{"formula": "*Si₃H₈ decomposition to *SiH₃SiH₂ + *SiH₃ over the Si-terminated (110) facet of Mo₃Si already covered by 8.9 Cl adatoms per nm²", "case": "1.35 nm² cell", "xc": "rev-vdW-DF2", "remark": "this method missed its lab check on clean surfaces' barriers; the layer rearranges into a higher form than its reference, and a lower one may exist; DFT didn't follow the whole path", "energy barrier for the surface reaction from the adsorbed initial state [eV]": 2.20, "activation energy of the reverse reaction from the separately adsorbed products [eV]": 0.72, "apparent activation barrier, referenced to the gas-phase reactant [eV]": 1.82}
{"formula": "amorphous In-Zn oxide (In:Zn = 1:3)", "case": "In atom (with a share of the trapped electrons; neighbours O at 2.03, 2.17 and 2.18 Å; nearest metal Zn at 2.51 Å; 3.35 Å from the defect) at interstitial H (charge -1; as a hydroxyl; nearest metals Zn at 2.5 Å, Zn at 2.6 Å, Zn at 2.7 Å, Zn at 2.7 Å and In at 2.9 Å)", "xc": "LAK ΔSCF on r2SCAN geometries", "remark": "not checked against measurements; a learned potential made the glass; it may ionize in a larger cell; metals trap two of the electrons, and in HSE06 such forms are almost never as stable as charge +1; includes a lasting rearrangement of the glass; without the cell's charged background, about 0.2 eV higher per unit of positive charge", "In 3d core-level shift (CLS) from the mean In binding energy in the pristine film [eV]": -0.50}
{"formula": "cleavage of SiHCl₃* into SiHCl₂* + Cl* on a tetragonal MoSi₂(112) slab terminated by Si and pre-covered by 4.0 PF₃ per nm²", "case": "1.24 nm² cell", "xc": "optB88-vdW//rev-vdW-DF2", "remark": "the same calculation in rev-vdW-DF2 missed its lab check on clean surfaces' barriers; the layer has a lower arrangement that the search missed; the search may have missed a lower arrangement of the layer; any barrier to entering the layer is left out; only an estimate, as no saddle converged", "apparent activation barrier, referenced to the gas-phase reactant [eV]": 0.04}
{"formula": "P_In defect near the interface between Al₂O₃ and In-terminated InP(001)", "case": "0.9 Å into the InP from interface 1, the upper cation-terminated (001) face of InP against Al2O3, at a site bonded to 2 O + 2 P", "xc": "HSE06 hybrid DFT", "remark": "one site in one model; shallow levels aren't counted; includes a wider rearrangement of the stack", "preferred charge state in the p-type limit (Fermi level at the InP VBM) [e]": 2, "stable charge q at the InP conduction-band edge Fermi level position [e]": 0.00}
{"formula": "Cl-covered monoclinic HfO₂(1̄11), 9.2 Cl atoms/nm²", "case": "reaction Hf(NH2)2* + 2 Cl* → Hf vacancy + HfCl2(NH2)2(g) at a top Hf atom (originally bonded to 4 O and 3 Cl), 1.31 nm² cell", "xc": "ωB97M-V//r2SCAN+rVV10", "remark": "not checked against measurements; includes the strain of a crowded layer; may include a rearrangement of the surface", "E_des(etch product) [eV]": 3.27}
{"formula": "amorphous indium gallium zinc oxide with an atomic ratio of In:Ga:Zn = 2:1:3", "case": "O atom (bonded to 1 In and 3 Zn; 2.81 Å from the defect) at an O vacancy holding two H (charge +2; as one H on metal and a hydroxyl; the missing O was bonded to 3 In and 1 Zn; nearest metals In at 2.0 Å, Zn at 2.3 Å, In at 2.4 Å, In at 2.8 Å and Zn at 2.8 Å)", "xc": "HSE06 on r2SCAN geometries", "remark": "such values missed their lab check; a learned potential made the glass; the sign means little, as η is near 1", "C_Q (e²qQ/h) of ¹⁷O [MHz]": 3.19}
{"formula": "amorphous In-Ga oxide (In:Ga = 2:1)", "case": "In atom (bonded to 5 O; 3.63 Å from the defect) at an O vacancy holding two H (charge +2; as one H on metal and a hydroxyl; the missing O was bonded to 1 In and 2 Ga; nearest metals Ga at 2.0 Å, Ga at 2.1 Å, In at 2.4 Å, In at 3.0 Å and Ga at 3.7 Å)", "xc": "HSE06 on r2SCAN geometries", "remark": "such values missed their lab check, which had only other elements; a learned potential made the glass", "indium-115 quadrupolar coupling C_Q [MHz]": -175}
{"formula": "the first intermediate in the aqueous cleavage of the Si-O bond of Si(OH)3-OC2H5 (a cluster model of deposited SiO2) by water", "case": "3 further explicit waters, in pure water, associative path; at this point: adduct", "xc": "B3LYP-D4/C-PCM", "length of the Si–O bond to the leaving group [Å]": 1.686}